First-principles data

initially bare amorphous HfO$_2$ surface modified by 0.8 added HBr per nm², recoil ejection of Br from the surface, outermost Br atom with 1 Br-Hf bond to the surface, recoil along the outward surface normal, 1.19 nm² cell, 0 K by r2SCAN meta-GGA (remark: not checked against measurements; a learned potential made the glass) → rigid dissociation energy for loss of neutral Br (no atoms relaxed) 4.99 eV
initially bare Cu(110), then modified (added Br: 11.2 per nm²), recoil ejection of Br from the surface, kick along the outward normal to the Br atom, which has 4 Br-Cu bonds to the surface and lies 2.79 Å below the highest atom, 0.72 nm² cell at 0 K by RPBE on r2SCAN geometries (remark: the same calculation in r2SCAN missed its lab check on differences between elements' cohesive energies) → rigid dissociation energy for loss of neutral Br (no atoms relaxed) 2.42 eV